Simulation summary

β-Si3N4(0001) with 6.0 OH and 6.0 NH per nm², N atom (in C6H18HfN3; bonded to 2 C and Hf; one of 3 alike) of the adsorbed product of the step O-H* + Hf(NMe2)4 → O-Hf(NMe2)3* + HNMe2, coverage 0.67 per nm² | r²SCAN on r²SCAN+rVV10 geometries (remark: the surface is metastable, as it has a lower form; the product may have lower forms) | Bader charge of N (ground state): -1.31 e | Bader charge of N (with the core hole, counting its charge): -1.20 e | adsorbate's gain of Bader electrons with the core hole (which overstates the charge transfer): 0.10 | range of the initial-state N 1s shifts over the like atoms (highest less lowest): 0.07 eV